Calculations on C10H2F4O2S (space group P-1) with DD-RSH-CAM yield a theoretical minimum direct band gap of 6.307 eV.
With TM, we obtain for OF2 (space group I41/amd) (at 0.5 GPa) a theoretical minimum direct band gap of 3.042 eV.
With SCAN, we obtain for HfCl4 (hafnium(IV) chloride) (space group P2/c, no. 13) (biaxially strained by -2% in the (001) plane) a theoretical minimum direct band gap of 4.285 eV.
With r2SCAN0, we obtain for Cu6S4Se3TeV2 (space group Cm, no. 8) (biaxially strained by +1% in the (001) plane) a theoretical minimum direct band gap of 2.637 eV.
Calculations on Pb7S5Se2 (space group R-3m, no. 166) with HSE06 yield a theoretical minimum direct band gap of 0.829 eV.
Calculations on Ba2GaNbO6 (space group P4/mmm, no. 123) with evGW0@PBEsol yield a theoretical minimum direct band gap of 3.080 eV.
With DSH, we obtain for Br6HfSn (space group C2/m, no. 12) a theoretical minimum direct band gap of 3.793 eV.
Calculations on BaPbTiSe4 (space group P21/m) with HSE06 yield a theoretical minimum direct band gap of 2.617 eV.
Calculations on C4H4O2 (space group P21, no. 4) (biaxially strained by +3% in the (001) plane) with rVV10 yield a theoretical minimum direct band gap of 3.394 eV.
Calculations on Al2O6SrZr (space group R32, no. 155) (fixed BaAl2ZrO6 cell) with GW (G0W0 from r2SCAN) yield a theoretical minimum direct band gap of 5.335 eV.
Calculations on Ag4GeS6Si (space group Cm, no. 8) (at 8 gigapascals) with HSE06 yield a theoretical minimum direct band gap of 2.220 eV.
With HSE06+D3(BJ), we obtain for Mo2S3Se (space group R3m, no. 160) a theoretical minimum direct band gap of 1.289 eV.
Calculations on Mg4SiGeO8 (space group F-43m) (-1.5% biaxial strain in the (001) plane) with TPSS yield a theoretical minimum direct band gap of 4.345 eV.
With HSEsol, we obtain for HfMgN2 (space group I41/amd, no. 141) a theoretical minimum direct band gap of 1.689 eV.
Calculations on KInSe (space group Cmcm) with HSE06 yield a theoretical minimum direct band gap of 0.719 eV.
With LDA, we obtain for F9GaSc2 (space group P-3m1, no. 164) a theoretical minimum direct band gap of 6.343 eV.